Simulation summary

crystal, space group, theory, result
BaMg2P2, "P-3m1, No. 164", r2SCAN+rVV10, electron mass (in the ab plane) 0.31 m_e; electron mass (along c) 1.5 m_e
ScPaBr6, "C2/m, No. 12", r2SCAN+rVV10, electron mass (along [101]) 0.39 m_e; electron mass (along [10−1]) 9.1 m_e
MgHBr, Pbca, r2SCAN+rVV10, electron mass (along a) 0.44 m_e; electron mass (along b) 0.51 m_e; electron mass (along c) 0.84 m_e
Rb2CrCl5, "P4/mmm, No. 123", r2SCAN+U+rVV10, electron mass (along c) 0.32 m_e
K2Mg2Ge2O7, P-31m, DFT (r2SCAN), electron mass (in the ab plane) 0.41 m_e; electron mass (along c) 0.45 m_e
Sr2B2O5, "P21/c, No. 14", DFT (r2SCAN), electron mass (at 41° from the normal to the bc plane) 0.44 m_e; electron mass (at 41° from c) 0.52 m_e; electron mass (along b) 0.59 m_e
Ca2AgCuF8, "P-1, No. 2", DFT (r2SCAN), electron mass (along [1−10]) 6.5 m_e
BaZrSe2S, "P4/mmm, No. 123", r2SCAN+rVV10, electron mass (in the ab plane) 0.18 m_e; electron mass (along c) 0.99 m_e
Ba3MgGe2O8, "P-3m1, No. 164", DFT (r2SCAN), electron mass (in the ab plane) 0.41 m_e; electron mass (along c) 0.40 m_e
Li2Fe2O(PO4)2F, "P1, No. 1", r2SCAN+U, electron mass (at 11° from [110]) 11 m_e; electron mass (at 14° from the normal to the ab plane) 40 m_e; electron mass (at 9° from [1−10]) 46 m_e
Sr2GaNbO6, "C2/m, No. 12", DFT (r2SCAN), electron mass (along b) 1.5 m_e; electron mass (along c) 1.7 m_e; electron mass (normal to the bc plane) 3.7 m_e
K2MnZr2S6, C2/m, r2SCAN+rVV10, electron mass (at 2° from a) 0.76 m_e; electron mass (along b) 0.94 m_e; electron mass (at 2° from the normal to the ab plane) 2.4 m_e
YSnO2N, "P63cm, No. 185", DFT (r2SCAN), electron mass (in the ab plane) 0.31 m_e; electron mass (along c) 0.57 m_e
SrLaMo2O8, "I-4, No. 82", r2SCAN+U, electron mass (in the ab plane) 4.3 m_e; electron mass (along c) 11 m_e
alpha-PbO2-type MnF2, -, r2SCAN+U, electron mass (along c) 0.52 m_e; electron mass (along b) 0.52 m_e; electron mass (along a) 0.53 m_e
CuCrS2, "R3m, No. 160", DFT (r2SCAN), electron mass (in the ab plane) 1.6 m_e; electron mass (along c) 44 m_e
HoBr3, C2/m, r2SCAN+rVV10, electron mass (along b) 0.73 m_e; electron mass (at 9° from [101]) 0.92 m_e; electron mass (at 11° from [10−1]) 1.8 m_e
KHoBeF6, P21/m, DFT (r2SCAN), electron mass (along b) 0.63 m_e; electron mass (at 30° from the normal to the ab plane) 0.63 m_e; electron mass (at 30° from a) 0.72 m_e
NH4(HF)3F, "R3c, No. 161", r2SCAN+rVV10, electron mass (in the ab plane) 0.58 m_e; electron mass (along c) 0.60 m_e
SrAu(SeO3)2, "C2/c, No. 15", DFT (r2SCAN), electron mass (along b) 3.2 m_e
C20H10Cl2N2O2, "P-1, No. 2", r2SCAN+rVV10, electron mass (at 2° from [1−10]) 2.2 m_e; electron mass (at 28° from [110]) 3.5 m_e; electron mass (at 3° from the normal to the ab plane) 24 m_e
Na2YPuS4, "P2/m, No. 10", DFT (r2SCAN), electron mass (along b) 4.1 m_e
K2NiTiS4, "C2/c, No. 15", r2SCAN+rVV10, electron mass (along c) 12 m_e
Cs2Li2ZrTe4, "C222, No. 21", r2SCAN+rVV10, electron mass (along a) 0.77 m_e; electron mass (along c) 1.1 m_e; electron mass (along b) 5.8 m_e
Rb8ZrMo6O24, "C2/m, No. 12", DFT (r2SCAN), electron mass (at 8° from the normal to the bc plane) 3.1 m_e; electron mass (at 8° from c) 15 m_e; electron mass (along b) 47 m_e
Tl4S3, "P21/c, No. 14", r2SCAN+rVV10, electron mass (at 3° from [10−1]) 0.41 m_e; electron mass (along b) 0.53 m_e; electron mass (at 5° from [101]) 1.6 m_e
RbUBr6, "R-3, No. 148", r2SCAN+rVV10, electron mass (in the ab plane) 9.1 m_e; electron mass (along c) 4.7 m_e
Cr2MoO8, "Cmm2, No. 35", r2SCAN+U+rVV10, electron mass (along a) 0.57 m_e; electron mass (along c) 3.8 m_e
SrSn2Se3, "P-3m1, No. 164", r2SCAN+rVV10, electron mass (in the ab plane) 0.19 m_e; electron mass (along c) 0.42 m_e
double perovskite Sr2InReO6, -, DFT (r2SCAN), electron mass (at 22° from the normal to the bc plane) 1.4 m_e; electron mass (along b) 3.8 m_e; electron mass (at 3° from [10−1]) 4.8 m_e
TlAcNb2O7, P4/mmm, DFT (r2SCAN), electron mass (in the ab plane) 0.38 m_e
GaSnIrS2, "Cm, No. 8", DFT (r2SCAN), electron mass (at 4° from the normal to the ab plane) 1.5 m_e; electron mass (across that direction) 0.24 m_e